Simulation summary

crystal & space group & theory & result \\
\hline
AlTe & C2/m, no. 12 & r²SCAN+rVV10 & mean Bader atomic volume of aluminum 11.0 Å^3; mean Bader atomic volume of tellurium 49.0 Å^3 \\
Bi2CdO6 & P321 & r²SCAN & ab-plane hole mass 6.6 m₀; m$_h$* (∥ c) 6.5 m₀ \\
Tl$_3$UNp$_3$S$_8$ & R$\bar{3}$m, no. 166 & r²SCAN+rVV10 & occupation n_6s per Tl atom 1.9; Tl 6s-band center vs. E$_F$ (occupied states) -5.37 eV; occupation n_6p per Tl atom 0.9; occupation n_6d per U atom 2.3; occupation n_5f per U atom 2.9; U 5f-band center vs. E$_F$ (occupied states) -1.12 eV \\
Hf$_3$Rh$_2$CuGaAl$_2$ & Amm2, no. 38 & r²SCAN & C11 206 GPa; C12 132 GPa; C13 129 GPa; C22 261 GPa; C23 100 GPa; C33 261 GPa \\
Hg(NO$_3$)I & Pnma, no. 62 & r²SCAN+rVV10 & B/G ratio 3.13; longitudinal wave speed c$_L$ 2.03 km s⁻¹; shear wave velocity 0.96 km s⁻¹; Debye velocity 1.08 km s⁻¹; Debye temperature 119 K; amorphous limit of the lattice thermal conductivity 0.30 W/mK \\
NiPtSb & P2$_1$/m, no. 11 & r²SCAN & interband contribution to ε$_2$ at 3 eV 14; interband contribution to ε$_2$ at 5 eV 9.6 \\
CsPbCrCl6 & P312 & r²SCAN+U+rVV10 shifted to the HSE06 gap & long-wavelength refractive index 1.77; ε$_{inf}$ 3.13; refractive index n (λ = 589 nm) 1.82; long-wavelength Δn 0.055; birefringence value (Δn) at λ = 589 nm 0.063; reciprocal dispersive power 23 \\
ScPd$_3$Ga$_2$ & P6$_3$/mmc, no. 194 & r²SCAN & reflectivity at 450 nm 44 %; reflectivity at 550 nm 36 %; reflectivity at 633 nm 51 %; reflectivity at 650 nm 56 % \\
SrCa$_6$Ag$_2$ & C2/m, no. 12 & r²SCAN & CIELAB lightness 89; a* -1; CIELAB b* (+ yellow, − blue) 7; chroma (C*$_{ab}$) 7 \\
RaBiO(BO$_3$) & Pnma, no. 62 & r²SCAN & E_above_hull 0.0 meV per atom; cohesive energy 5.40 eV/atom; crystal density 7.35 g/cm3; ΔH$_f$ (incl. SOC) -2.303 eV/atom \\
CaAg$_8$Zn$_4$ & I4/mmm, no. 139 & r²SCAN & average volume per atom 17 Å³ per atom \\
LiPrO$_2$ & P2$_1$/c, no. 14 & r²SCAN & electron m* at 5° relative to the a axis 0.75 m₀; m$_e$* at 5° from the ab-plane normal 1.4 m₀; b-axis electron effective mass 6.1 m₀ \\
Sc$_3$Mn$_2$Ge$_3$ & P6$_3$/mcm, no. 193 & r²SCAN & formation energy per atom -0.6 eV/atom \\
NbPdTe$_2$ & P2$_1$/c, no. 14 & r²SCAN+rVV10 & abs(C$_Q$) for Nb 36.3 MHz; highest pure quadrupole resonance frequency of niobium 5.86 MHz \\
UTiF$_6$ & Immm, no. 71 & r²SCAN+U & electron DOS effective mass 3.7 m₀; effective density of states in the conduction band at 300 K 1.8e+20 cm⁻³; gap to the next-higher conduction band in the same spin channel 0.00 eV; energy separation to the opposite-spin conduction band minimum 0.83 eV; effective mass (holes) 25 m₀; hole density-of-states effective mass 13 m₀ \\
Ti2Cr4Ge3C3 & C2/c & r²SCAN & occupation n_3d per Ti atom 2.9; Ti 3d-band center vs. E$_F$ (occupied states) -3.05 eV; occupation n_3d per Cr atom 5.0; Cr 3d-band center vs. E$_F$ (occupied states) -2.82 eV; occupation n_4s per Ge atom 1.4; Ge 4s-band center vs. E$_F$ (occupied states) -9.11 eV \\
InGa$_3$N$_4$ & P3m1, no. 156 & r²SCAN shifted to the HSE06 gap & calculated offset of the absorption onset above the band gap 0.05 eV; direct optical absorption onset E$_{onset}$ at 10 μm⁻¹ 3.29 eV; α at 589 nm (direct transitions only) 2.2 per μm; ideal solar cell efficiency for a 0.5 μm thick absorber with direct absorption only 23.1 % \\
C$_{14}$H$_{14}$N$_4$S$_2$ & P2$_1$/c, no. 14 & r²SCAN+rVV10 shifted to the HSE06 gap & n(589 nm) at 42° from the a axis 1.78; real part of the refractive index for E ∥ b at 589 nm 1.88; refractive index at 37° from [001] at a wavelength of 589 nm 2.07 \\
La$_2$NiSb$_4$ & P$\bar{4}$m2, no. 115 & r²SCAN+rVV10 & B$_0$ 71 GPa \\
CsRbCO$_3$ & C2/c, no. 15 & r²SCAN shifted to the HSE06 gap & n (λ = 589 nm, E nearly ⊥ ab) 1.54; n(589 nm) at 9° from the a axis 1.64; real part of the refractive index for E ∥ b at 589 nm 1.64 \\
Pt$_2$Ga$_2$O$_7$ & Fd$\bar{3}$m, no. 227 & r²SCAN + SOC & r²SCAN energy gap with spin-orbit interaction 3.16 eV \\
C4H6FKN2O6S & P-1 & r²SCAN+rVV10 & E_above_hull 135 meV per atom; cohesive energy 4.59 eV/atom; crystal density 2.11 g/cm3 \\
Ag$_2$Mn$_2$NpS$_6$ & C2/m, no. 12 & r²SCAN & average volume per atom 21 Å³ per atom \\
BiTeO4F & C2/m & r²SCAN & mean Bader atomic volume of bismuth 16.5 Å^3; mean Bader atomic volume of tellurium 13.2 Å^3; mean Bader atomic volume of oxygen 17.6 Å^3; mean Bader atomic volume of fluorine 16.3 Å^3 \\